First-principles data

According to EAM (force field), TiMo5 in Cmmm, no. 65 has a bulk modulus of 228 GPa.
According to r²SCAN, Lu3Zn4Si2 in P-62m, no. 189 has a bulk modulus of 96 GPa.
At the SevenNet-l3i5 (machine-learned potential) level, Sr2NaAuO4 in P4/mmm, no. 123 shows a bulk modulus of 72 GPa.
At the PET-OMat-S (machine-learned potential) level, LaMn2SiN in Cmcm shows a bulk modulus of 151 GPa.